Simulation summary

| Compound | Space group | Functional | Result |
|---|---|---|---|
| MgAg₄ | I4/m | DFT-r2SCAN | net magnetization 0.00 μ_B/atom |
| In(NH₃)₂F₃ | C2/m | the Bethe-Salpeter equation (on r²SCAN's bands) | total oscillator strength per unit volume of the lowest-energy bright exciton 3.35 per nm³; exciton singlet–triplet splitting 691.6 meV; oscillator strength of the first bright exciton along its strongest polarization direction 10.0 per nm³; BSE-calculated electron–hole binding energy of the lowest-lying spin-singlet exciton 1.261 eV; splitting between the lowest singlet exciton and the first bright exciton 241 meV |